Computed values

| Formula | Functional | Remark | Result | experiment |
|---|---|---|---|---|
| In0.0625Al0.8125Ga0.125N/Ga0.9375Al0.0625N interface, (0001) orientation, at the in-plane lattice constant of GaN | HSE06 with spin–orbit coupling | - | conduction band step from In0.0625Al0.8125Ga0.125N to Ga0.9375Al0.0625N -0.707 eV; calculated band gap Eg of In0.0625Al0.8125Ga0.125N 4.46 eV; calculated band gap Eg of Ga0.9375Al0.0625N 3.35 eV | - |
| Al0.5625Ga0.4375N/In0.25Al0.75N on GaN(0001) | HSE06 with spin–orbit coupling | - | conduction band step from Al0.5625Ga0.4375N to In0.25Al0.75N -0.553 eV; calculated band gap Eg of Al0.5625Ga0.4375N 4.22 eV; calculated band gap Eg of In0.25Al0.75N 3.57 eV | - |
| BaTiO3/SrGe0.5Ti0.5O3 interface, (001) orientation, at the in-plane lattice constant of SrTiO3 | a dielectric-dependent hybrid with spin–orbit coupling | this method failed a lab check: barrier for electrons | conduction band step from BaTiO3 to SrGe0.5Ti0.5O3 1.34 eV | - |
| GaAs0.125P0.625Sb0.25/GaAs0.8125Sb0.1875 on GaAs(110) | HSE06 with spin–orbit coupling | - | conduction band step from GaAs0.125P0.625Sb0.25 to GaAs0.8125Sb0.1875 -0.283 eV; valence band step from GaAs0.8125Sb0.1875 to GaAs0.125P0.625Sb0.25 -0.223 eV; calculated band gap Eg of GaAs0.125P0.625Sb0.25 1.55 eV; calculated band gap Eg of GaAs0.8125Sb0.1875 1.04 eV | - |
| LaScO3/BaSnO3 interface, (001) orientation, at the in-plane lattice constant of Ba0.5Pb0.5SnO3 | a dielectric-dependent hybrid with spin–orbit coupling | this method failed a lab check: barrier for electrons | conduction band step from LaScO3 to BaSnO3 -3.39 eV | - |
| Hg0.25Cd0.75S/InP on InP(110) | HSE06 with spin–orbit coupling | this method failed a lab check: barrier for electrons | conduction band step from Hg0.25Cd0.75S to InP 0.493 eV | - |
| Al0.875In0.125N/Ga0.4375Al0.5625N interface, (0001) orientation, at the in-plane lattice constant of GaN | HSE06 with spin–orbit coupling | - | conduction band step from Al0.875In0.125N to Ga0.4375Al0.5625N 0.00631 eV; calculated band gap Eg of Al0.875In0.125N 4.34 eV; calculated band gap Eg of Ga0.4375Al0.5625N 4.22 eV | - |
| CdTe/Zn0.3125Cd0.0625Mg0.625Te interface, (001) orientation, at the in-plane lattice constant of Hg0.5Mg0.5Te | HSE06 with spin–orbit coupling | - | conduction band step from CdTe to Zn0.3125Cd0.0625Mg0.625Te 0.680 eV; valence band step from Zn0.3125Cd0.0625Mg0.625Te to CdTe 0.363 eV; calculated band gap Eg of CdTe 1.26 eV; calculated band gap Eg of Zn0.3125Cd0.0625Mg0.625Te 2.31 eV | - |
| CdSe/Zn0.5625Cd0.4375Se0.9375Te0.0625 interface, (001) orientation, at the in-plane lattice constant of Zn0.125Cd0.875Se | HSE06 with spin–orbit coupling | - | conduction band step from CdSe to Zn0.5625Cd0.4375Se0.9375Te0.0625 0.321 eV; valence band step from Zn0.5625Cd0.4375Se0.9375Te0.0625 to CdSe -0.169 eV; calculated band gap Eg of CdSe 1.37 eV; calculated band gap Eg of Zn0.5625Cd0.4375Se0.9375Te0.0625 1.53 eV | - |
| InP/Ga0.6875In0.3125As interface, (001) orientation, at the in-plane lattice constant of InP | HSE06 with spin–orbit coupling | - | conduction band step from InP to Ga0.6875In0.3125As -0.281 eV; valence band step from Ga0.6875In0.3125As to InP -0.515 eV; calculated band gap Eg of InP 1.38 eV; calculated band gap Eg of Ga0.6875In0.3125As 0.589 eV | - |
| AlP0.75As0.25/AlAs interface, (001) orientation, at the in-plane lattice constant of GaAs | HSE06 with spin–orbit coupling | - | conduction band step from AlP0.75As0.25 to AlAs 0.348 eV; valence band step from AlAs to AlP0.75As0.25 -0.247 eV; calculated band gap Eg of AlP0.75As0.25 1.87 eV; calculated band gap Eg of AlAs 1.97 eV | - |
| AlP/GaP interface, (001) orientation, at the in-plane lattice constant of GaAs0.875P0.125 | HSE06 with spin–orbit coupling | - | conduction band step from AlP to GaP 0.359 eV; valence band step from GaP to AlP -0.615 eV; calculated band gap Eg of AlP 1.94 eV; calculated band gap Eg of GaP 1.68 eV | the interface of AlP with GaP (zincblende): valence band offset 0.55 eV (GaP's edge is the higher) |
| In0.25Ga0.75As/In0.1875Al0.3125Ga0.5As on GaAs(001) | HSE06 with spin–orbit coupling | - | conduction band step from In0.25Ga0.75As to In0.1875Al0.3125Ga0.5As 0.396 eV; valence band step from In0.1875Al0.3125Ga0.5As to In0.25Ga0.75As 0.204 eV; calculated band gap Eg of In0.25Ga0.75As 0.950 eV; calculated band gap Eg of In0.1875Al0.3125Ga0.5As 1.55 eV | - |
| GaAs0.6875P0.3125/Al0.5625Ga0.4375P on GaP(110) | HSE06 with spin–orbit coupling | - | conduction band step from GaAs0.6875P0.3125 to Al0.5625Ga0.4375P -0.143 eV; valence band step from Al0.5625Ga0.4375P to GaAs0.6875P0.3125 0.900 eV; calculated band gap Eg of GaAs0.6875P0.3125 1.44 eV; calculated band gap Eg of Al0.5625Ga0.4375P 2.20 eV | - |
| SrGeO3/La0.5Bi0.5AlO3 on La0.5Bi0.5AlO3(001) | a dielectric-dependent hybrid with spin–orbit coupling | this method failed a lab check: barrier for electrons | conduction band step from SrGeO3 to La0.5Bi0.5AlO3 1.99 eV | - |
| Zn0.1875Cd0.8125S0.625Se0.375/Zn0.6875Hg0.3125Se interface, (110) orientation, at the in-plane lattice constant of Zn0.3125Cd0.6875Se | HSE06 with spin–orbit coupling | - | conduction band step from Zn0.1875Cd0.8125S0.625Se0.375 to Zn0.6875Hg0.3125Se -0.250 eV; valence band step from Zn0.6875Hg0.3125Se to Zn0.1875Cd0.8125S0.625Se0.375 -0.475 eV; calculated band gap Eg of Zn0.1875Cd0.8125S0.625Se0.375 1.77 eV; calculated band gap Eg of Zn0.6875Hg0.3125Se 1.04 eV | - |
| Zn0.8125Cd0.1875S0.625Se0.375/Hg0.125Zn0.6875Mg0.1875Se on Zn0.8125Mg0.1875Se(001) | HSE06 with spin–orbit coupling | - | conduction band step from Zn0.8125Cd0.1875S0.625Se0.375 to Hg0.125Zn0.6875Mg0.1875Se -0.198 eV; valence band step from Hg0.125Zn0.6875Mg0.1875Se to Zn0.8125Cd0.1875S0.625Se0.375 -0.244 eV; calculated band gap Eg of Zn0.8125Cd0.1875S0.625Se0.375 2.43 eV; calculated band gap Eg of Hg0.125Zn0.6875Mg0.1875Se 1.99 eV | - |
| GaAs0.75Sb0.25/GaAs on GaAs(001) | HSE06 with spin–orbit coupling | - | conduction band step from GaAs0.75Sb0.25 to GaAs -0.0223 eV; valence band step from GaAs to GaAs0.75Sb0.25 0.385 eV; calculated band gap Eg of GaAs0.75Sb0.25 0.941 eV; calculated band gap Eg of GaAs 1.30 eV | - |
| Si0.4375Ge0.5625/Si0.875Ge0.03125Sn0.09375 on Si(001) | HSE06 with spin–orbit coupling | - | conduction band step from Si0.4375Ge0.5625 to Si0.875Ge0.03125Sn0.09375 -0.219 eV; valence band step from Si0.875Ge0.03125Sn0.09375 to Si0.4375Ge0.5625 0.164 eV; calculated band gap Eg of Si0.4375Ge0.5625 0.733 eV; calculated band gap Eg of Si0.875Ge0.03125Sn0.09375 0.678 eV | - |
| MgS/Zn0.8125Mg0.1875S0.625Se0.25Te0.125 interface, (110) orientation, at the in-plane lattice constant of Zn0.1875Mg0.8125S | HSE06 with spin–orbit coupling | - | conduction band step from MgS to Zn0.8125Mg0.1875S0.625Se0.25Te0.125 -0.513 eV; valence band step from Zn0.8125Mg0.1875S0.625Se0.25Te0.125 to MgS -1.52 eV; calculated band gap Eg of MgS 4.56 eV; calculated band gap Eg of Zn0.8125Mg0.1875S0.625Se0.25Te0.125 2.53 eV | - |
| Ga0.125In0.875As/In0.8125Al0.1875As0.875P0.125 interface, (001) orientation, at the in-plane lattice constant of In0.875Al0.125As | HSE06 with spin–orbit coupling | - | conduction band step from Ga0.125In0.875As to In0.8125Al0.1875As0.875P0.125 0.296 eV; valence band step from In0.8125Al0.1875As0.875P0.125 to Ga0.125In0.875As 0.125 eV; calculated band gap Eg of Ga0.125In0.875As 0.338 eV; calculated band gap Eg of In0.8125Al0.1875As0.875P0.125 0.760 eV | - |
| Al0.3125Ga0.6875As/Al0.3125Ga0.6875As0.8125P0.1875 on GaAs(001) | HSE06 with spin–orbit coupling | - | conduction band step from Al0.3125Ga0.6875As to Al0.3125Ga0.6875As0.8125P0.1875 0.0848 eV; valence band step from Al0.3125Ga0.6875As0.8125P0.1875 to Al0.3125Ga0.6875As 0.0618 eV; calculated band gap Eg of Al0.3125Ga0.6875As 1.72 eV; calculated band gap Eg of Al0.3125Ga0.6875As0.8125P0.1875 1.86 eV | - |
| GaAs/Ga0.5625In0.4375As interface, (001) orientation, at the in-plane lattice constant of AlAs | HSE06 with spin–orbit coupling | - | conduction band step from GaAs to Ga0.5625In0.4375As -0.347 eV; valence band step from Ga0.5625In0.4375As to GaAs -0.144 eV; calculated band gap Eg of GaAs 1.27 eV; calculated band gap Eg of Ga0.5625In0.4375As 0.781 eV | - |
| GaAs/In0.625Ga0.375As0.125P0.875 interface, (001) orientation, at the in-plane lattice constant of GaAs | HSE06 with spin–orbit coupling | - | conduction band step from GaAs to In0.625Ga0.375As0.125P0.875 -0.0309 eV; valence band step from In0.625Ga0.375As0.125P0.875 to GaAs 0.305 eV; calculated band gap Eg of GaAs 1.30 eV; calculated band gap Eg of In0.625Ga0.375As0.125P0.875 1.58 eV | - |